Computed values

* orthorhombic Cl3EuRb (Pnma): r2SCAN+rVV10 on-site magnetic moment m_Eu 6.86 μB
* trigonal CaIrO6Y (P-31c): DFT-r2SCAN on-site magnetic moment m_Ir 0.78 μB, on-site magnetic moment m_O 0.12 μB
* rhombohedral Ba3O6Sb (R-3): DFT-r2SCAN on-site magnetic moment m_O 0.16 μB
* cubic Rh2ScSn (Fm-3m): DFT-r2SCAN on-site magnetic moment m_Rh 0.35 μB
* C4H7CuNO5 (P21/c): r2SCAN+rVV10 on-site magnetic moment m_N 0.04 μB, on-site magnetic moment m_Cu 0.68 μB
* orthorhombic CoPtRhV (Pmmm): DFT-r2SCAN on-site magnetic moment m_V -1.42 μB, on-site magnetic moment m_Co 1.90 μB, on-site magnetic moment m_Rh 0.46 μB, on-site magnetic moment m_Pt 0.13 μB
* monoclinic B4CuLu2O10 (P2_1/c): DFT-r2SCAN on-site magnetic moment m_Cu 0.68 μB
* monoclinic CuNi4W (C2/m): DFT-r2SCAN on-site magnetic moment m_W 0.04 μB